DFT results

When B20 RuGe (P213) is calculated with HSE06, the largest eigenvalue of the κl tensor at room temperature (HSE06 + BTE) is 11.69 W m-1 K-1 and the increase in lattice thermal conductivity on isotopic purification at room temperature (HSE06) is 6.2 %.
When Na2W2O7 (Cmc21) is calculated with r2SCANh, the total magnetic moment per atom is 0.00 μ_B/atom.
We ran r2SCAN on AuGeTe (Pmn21, #31) (wavelength: 633, thickness: 10) and found that its a* (redness/greenness) is -2, its yellowness (b*) is -1, its CIELAB chroma C*ab is 2, its flat-surface solar absorptance is 49 %, its luminous transmittance in daylight (10 nm film) is 18 % and its bandwidth of hyperbolic dispersion is 0.09 eV.
When Ruddlesden–Popper Sr3Ti2O7 is calculated with Boltzmann equation in r2SCAN, the relative coherence contribution to the lattice thermal conductivity at room temperature (BTE, r2SCAN) is 17.42 %, the ratio of maximum to minimum directional lattice thermal conductivity at room temperature from the Boltzmann transport equation with the r2SCAN functional is 1.95, the lattice thermal conductivity along the least conductive direction at room temperature (r2SCAN) is 2.91 W m-1 K-1, the mean phonon Γ/ω at room temperature (r2SCAN BTE) is 4.16 % and the Tr(κL)/3 at room temperature from DFT (r2SCAN) and the Boltzmann transport equation is 4.76 W m-1 K-1.
We ran r2SCAN on IrBi2 (P21/c, #14) and found that its mean atomic volume is 25.1 Å^3/atom.
We ran r2SCAN on Ba2TaO4 (I4/mmm) and found that its minimum optical phonon frequency at q = 0 is 93 cm-1 and its highest Γ-point phonon frequency without LO–TO splitting is 543 cm-1.
We ran r2SCAN on the (0001) surface of Sr5Nb4O15 (P-3c1) and found that its VBM depth below vacuum is 5.53 eV.
We ran r2SCAN on Gd2PdAs2 (P63/mmc) (remark: the magnetic order is undecided) and found that its largest atomic magnetic moment is 7.04 μB, its saturation magnetisation μ_0M_s is 0.00 T, its Fermi-level spin polarization magnitude is 0.00 % and its E(lowest non-FM order) − E(FM) is -1 meV per magnetic atom.
We ran r2SCAN+rVV10 on the Y5Bi4Se (310) surface (I4/m, #87) and found that its surface energy is 0.65 J m-2.
When HoNi3Be2 (P6/mmm) is calculated with r2SCAN, the mean atomic volume is 12.0 Å^3/atom.
We ran a fit to the RPA's screening (on r2SCAN's bands) on Na3GeTaSi3O12 (Cc) and found that its inverse screening length is 1.35 Å⁻¹.
We ran r2SCAN+rVV10 on Y4O (C2/c, #15) and found that its volumetric mass density is 4.28 g/cm³.
When Fe7PtN2 (P4/mmm, #123) is calculated with r2SCAN, the shear modulus μ is 41 GPa and the modulus of elasticity is 115 GPa.
We ran r2SCAN on K6Pb2O5 (P-1) and found that its volumetric mass density is 4.09 g/cm³, its signed distance to the hull of all other phases (positive above) is -10 meV per atom and its cohesive energy of the solid is 3.31 eV/atom.
When Ag2GaBSe4 (I-4, #82) is calculated with HSE06, the smallest HSE06 direct gap between the first and second conduction bands near the band edge (up to 5 eV) is 0.94 eV.
When Li2HgSiSe4 (I-42m, #121) is calculated with r2SCAN, the volumetric mass density is 4.82 g/cm³, the signed distance to the hull of all other phases (positive above) is -12 meV per atom and the cohesive energy of the solid is 3.14 eV/atom.
When CaLaAl3O7 (P21, #4) (temperature: 300, mass of: Ca, mass: 87.6) is calculated with Boltzmann equation in PET-MAD, on a structure that the potential relaxed and DFT didn't, with Ca's mass set to 87.6, the average lattice thermal conductivity at room temperature from the Boltzmann transport equation (machine-learned potential, mass of one element changed) is 1.49 W m-1 K-1, the lattice thermal conductivity along the most conductive direction at room temperature from the Boltzmann transport equation (machine-learned potential, atomic mass of one element changed) is 1.73 W m-1 K-1, the lowest directional κL at room temperature from the phonon Boltzmann transport equation using a machine-learning interatomic potential, with one element's mass modified is 1.00 W m-1 K-1, the ratio of maximum to minimum directional lattice thermal conductivity at room temperature from the Boltzmann transport equation with a machine learning potential and a modified atomic mass for one element is 1.74, the mean lattice thermal conductivity κl at room temperature from Boltzmann transport using an ML potential, with all elements monoisotopic and one assigned a different mass is 1.49 W m-1 K-1 and the mean relative phonon linewidth at room temperature (BTE, machine-learning potential, one element's mass changed) is 4.68 %.
When Ta7S12 (C2/m, #12) is calculated with r2SCAN+rVV10, the mean atomic volume is 18.6 Å^3/atom.
When Zn2SnS4 (I-4) (temperature: 300) is calculated with Boltzmann equation in PET-MAD, on a structure that the potential relaxed and DFT didn't, the isotropic average of the lattice thermal conductivity κl at room temperature from MLP-based BTE calculations is 9.62 W m-1 K-1, the MLIP-BTE lattice thermal conductivity κL in the best-conducting direction at room temperature is 9.85 W m-1 K-1, the lowest directional lattice thermal conductivity at room temperature from the Boltzmann transport equation with a machine-learning interatomic potential is 9.50 W m-1 K-1, the κL,max/κL,min at room temperature (MLIP, BTE) is 1.04, the average isotopically pure lattice thermal conductivity at room temperature (BTE, machine-learning potential) is 10.01 W m-1 K-1 and the mean frequency-normalised phonon linewidth at room temperature from MLIP-based Boltzmann transport is 1.10 %.
We ran r2SCAN on TiCoNi2 (Amm2, #38) and found that its degree of cancellation of the positive thermal expansivity contribution by negative-γ phonon modes at room temperature (r2SCAN meta-GGA) is 0.00 %, its r2SCAN full-QHA average linear CTE at room temperature is 10.7 ppm/K and its thermal mismatch stress per kelvin on silicon (r2SCAN thermal expansion) is 2.72 MPa/K.
When Li2CaSiO4 (I-42m, #121) is calculated with r2SCAN, of the electrons alone, at long wavelengths, the double refraction is 0.021 and the refr. index is 1.703.
When Ga2Te3 (Cc, #9) is calculated with HSE06, the calculated bandgap is 1.35 eV. Experimentally, Ga2Te3 (sphalerite type, F-43m) has a band gap of 1.1 eV.
When antiperovskite Co3SnC (Pm-3m) is calculated with r2SCAN, the shear modulus μ is 104 GPa and the modulus of elasticity is 271 GPa.
When Zn4O3Te (I-42m, #121) is calculated with r2SCAN, the calculated minimum direct energy gap is 0.70 eV.